Simulation summary

According to r²SCAN, Ca at the Σ3 (111)[1-10] symmetric tilt grain boundary in fcc Cu (most stable site, one solute atom per 0.66 nm²) has a shortest Ca-Cu distance from the solute of 2.65 Å, a Bader charge of the Ca solute of 1.20 e and a Voronoi volume of the Ca solute of 13.4 Å³.